Crystal; Space group; Case; Functional; Remark; Result
silicon nitride; P31c; α-Si3N4-type, (11-20)[0001] shear, other stresses relaxed; HSE06 on r2SCAN geometries; "the indices depend on the axes' setting, which may be turned 180° about c from the usual one; on a coarse k-mesh that may miss the band edges"; band gap (at r2SCAN's highest stress) 4.11 eV
CdS; P63mc; wurtzite structure, in shear on (0001) along [1-100], other stresses relaxed; r2SCAN meta-GGA; on a k-mesh that may miss the band edges; "calculated band gap (at 0% shear strain) 1.62 eV; calculated band gap (at 1.4% shear strain) 1.61 eV; calculated band gap (at 3.5% shear strain) 1.58 eV; calculated band gap (at 7% shear strain) 1.51 eV; calculated band gap (at 10.5% shear strain) 1.44 eV; calculated band gap (at 14% shear strain) 1.38 eV"